First-principles data

glassy C:H (5 at.% H, ρ = 3.457 g/cm³)
functional: r²SCAN+rVV10
remark: a learned potential made the glass
elastic modulus: 994.394 GPa
average atomic coordination: 3.907
mean bond distance: 1.513 Å
formation energy relative to the pure elements: 0.565 eV atom⁻¹
pressure: 32.347 GPa

glassy Si<sub>0.856</sub>N<sub>0.144</sub>:H (10 at.% H, ρ = 2.228 g/cm³)
functional: r²SCAN+rVV10
remark: a learned potential made the glass
elastic modulus: 108.987 GPa
average atomic coordination: 3.821
mean bond distance: 2.227 Å
formation energy relative to the pure elements: -0.005 eV atom⁻¹
pressure: -1.502 GPa

amorphous C54Si46 at 2.441 g/cm³
functional: r²SCAN+rVV10
remark: a learned potential made the glass
elastic modulus: 216.210 GPa
mean bond distance: 1.904 Å
formation energy relative to the pure elements: 0.335 eV atom⁻¹
pressure: -10.303 GPa

amorphous Si58H42 at 1.797 g/cm³
functional: r²SCAN+rVV10
remark: a learned potential made the glass
elastic modulus: 49.367 GPa
average atomic coordination: 3.986
mean bond distance: 2.342 Å
formation energy relative to the pure elements: 0.169 eV atom⁻¹
pressure: 0.821 GPa

glassy SbTe<sub>9</sub>
functional: r²SCAN+rVV10
remark: a learned potential made the glass
elastic modulus: 20.105 GPa
average atomic coordination: 2.388
formation energy relative to the pure elements: 0.092 eV atom⁻¹

amorphous B45Si32N23 at 2.459 g/cm³
functional: r²SCAN+rVV10
remark: a learned potential made the glass
elastic modulus: 188.639 GPa
average atomic coordination: 4.133
mean bond distance: 1.857 Å
formation energy relative to the pure elements: -0.222 eV atom⁻¹
pressure: -0.162 GPa

glassy SiN<sub>0.111</sub> (ρ = 2.335 g/cm³)
functional: r²SCAN+rVV10
remark: a learned potential made the glass
elastic modulus: 120.127 GPa
mean bond distance: 2.279 Å
formation energy relative to the pure elements: 0.095 eV atom⁻¹
pressure: -1.429 GPa

glassy SiN<sub>0.538</sub> (ρ = 2.564 g/cm³)
functional: r²SCAN+rVV10
remark: a learned potential made the glass
elastic modulus: 163.578 GPa
average atomic coordination: 3.637
mean bond distance: 2.017 Å
formation energy relative to the pure elements: -0.490 eV atom⁻¹
pressure: -2.502 GPa